First-principles data

| formula | symmetry | system | theory | remark | result |
|---|---|---|---|---|---|
| MgAl2O4 spinel | Fd-3m | Si on Mg's site | r2SCAN | this charge state isn't settled | nearest-neighbor Si-O distance (charge state +2) 1.67 Å; Δr(Si) from the lattice site, q = +2 0.00 Å; nearest-neighbor Si-O distance (charge state +1) 1.79 Å; Δr(Si) from the lattice site, q = +1 0.24 Å; nearest-neighbor Si-O distance (charge state 0) 1.78 Å; Δr(Si) from the lattice site, q = 0 0.90 Å |
| beta-Ga2O3 | - | Si_O, Wyckoff position 4i, 3-fold coordinated by Ga, average bond length 1.87 Å | r2SCAN | - | nearest-neighbor Si-O distance (charge state +6) 1.75 Å; Δr(Si) from the lattice site, q = +6 2.16 Å |